formula & case & method & remark & result \\
\hline
La$_{2}$Hf$_{2}$O$_{7}$ in the amorphous state & reaction La-O + NH3 → La-NH2 + H-O of one molecule with one La-O bond, at one 2.41 Å bond picked for a low transition state and for a low product, with the attacked La bonded to 6 O, and the leaving O to 1 Hf and 2 La at angles of 86° and 117° to the bond, with the molecule beside it, before it reacts & r2SCAN+rVV10 & a learned potential made the glass; other bonds change too & Bader charge of the attacked La 2.13 e; Bader charge of the leaving O -1.36 e; Bader charge of the molecule's N -1.42 e; Bader charge of the transferred H 0.45 e \\
amorphous La2O3 & reaction La-O + H2 → La-H + H-O of one molecule with one La-O bond, at one 2.39 Å bond picked for a low transition state and for a low product, with the attacked La bonded to 6 O, and the leaving O to 3 La at angles of 105° and 106° to the bond, before the molecule comes & r2SCAN+rVV10 & a learned potential made the glass & Bader charge of the attacked La 2.10 e; Bader charge of the leaving O -1.36 e \\